Calculated properties

zinc-blende GeSi (F-43m), Co on Si's site, ordered model, neutral, 1 unpaired electron; DFT-r2SCAN (remark: rough, as its electronic state depends on the k-points); distance from Co to Ge (the nearest Ge) 2.31 Å; stretching force constant between Co and Ge (the nearest Ge) 7.7 eV/Å²; distance from Co to Ge (the 2nd to 4th nearest Ge) 2.32 Å; stretching force constant between Co and Ge (the 2nd to 4th nearest Ge) 6.5 eV/Å²